Calculated properties

diamond cubic Si (No. 227), tantalum at a substitutional site, q = -1, S = 2/2, without phonon–carrier scattering, n_def = 1×10²⁰ cm⁻³ / PBEsol (partly with r2SCAN force constants) + T-matrix and Boltzmann transport (remark: the same calculation in r2SCAN missed its lab check on dopants that give free carriers; leaves out scattering by the defect's spin or reorientation; from a small supercell, whose images affect the defect strongly) / lattice thermal conductivity at 300 K (free paths limited by boundaries to 20 nm) 10.7 W/(m K) / lattice thermal conductivity at 300 K (free paths limited by boundaries to 100 nm) 18.6 W/(m K) / lattice thermal conductivity at 300 K (free paths limited by boundaries to 1000 nm) 25.8 W/(m K)
4H-SiC, barium dopant on a silicon site, 4H polytype, quasicubic silicon site, -2 charge state, defect density 1 × 10²⁰ cm⁻³, without phonon-electron scattering, orientational average / r2SCAN + T-matrix and Boltzmann transport (remark: this method missed its lab check on dopants that give free carriers; the defect's scattering is probably a little low) / lattice thermal conductivity at 300 K (with only the defect's force-constant change) 180 W/(m K)
zinc blende AlSb, tin dopant on an antimony site, net charge -1 per defect, number density 1 x 10^20/cm^3, scattering by free charge carriers excluded / r2SCAN + T-matrix and Boltzmann transport (remark: this method missed its lab check on dopants that give free carriers; the change in the bonds probably reaches beyond the atoms calculated) / lattice thermal conductivity at 300 K (with only the defect's mass change) 62.6 W/(m K)
rutile SnO2, hydrogen interstitial, charge state +1, free-carrier scattering neglected, defect concentration 1 × 10²⁰ cm⁻³, directionally averaged / HSE06 (partly with r2SCAN force constants) + T-matrix and Boltzmann transport (remark: the same calculation in r2SCAN missed its lab check on dopants that give free carriers; the defect's scattering is probably a little low) / lattice thermal conductivity at 300 K (with only the defect's force-constant change, as if it had no mass) 42.7 W/(m K)